PET-OMat-S (machine-learned potential) run on Ag2AuBi (space group F-43m) finished: E_form = 0.1 eV atom⁻¹
SevenNet-0 (machine-learned potential) run on Mg4NSbBr2 (space group I-4m2) finished: E_form = -0.7 eV atom⁻¹
DFT (PBEsol) run on Cs2Cd2Cl3Br3 (space group Pmm2) finished: E_form = -1.5 eV atom⁻¹
LDA+SOC run on GaB3N2Sb2 (space group Pmm2) (remark: doubtful: it includes the strain energy of another functional's geometry) finished: E_form = 0.4 eV atom⁻¹
PBE+U run on Co2SO5 (space group C2) finished: E_form = -1.6 eV atom⁻¹
DFT (PBE) run on TiNiGeSi (space group Pm) (remark: doubtful: it includes the strain energy of another functional's geometry) finished: E_form = -0.4 eV atom⁻¹
DFT (r2SCAN) run on Ba2LaSbO6 (space group R-3) finished: E_form = -2.9 eV atom⁻¹
DFT-LDA run on TaNbW2Se8 (space group Pmm2) (remark: doubtful: it includes the strain energy of another functional's geometry) finished: E_form = -0.7 eV atom⁻¹
DFT (r2SCAN) run on LiAgSbNi3O8 (space group R3m) (remark: doubtful: it includes the strain energy of another functional's geometry) finished: E_form = -1.2 eV atom⁻¹
DFT (PBEsol) run on YVO3 (space group Imma) finished: E_form = -3.0 eV atom⁻¹
PET-OMat-S (machine-learned potential) run on AgAu7 (space group Fm-3m) finished: E_form = 0.0 eV atom⁻¹
DFT (PBE) run on Mg3ZnS4 (space group Cm) finished: E_form = -1.3 eV atom⁻¹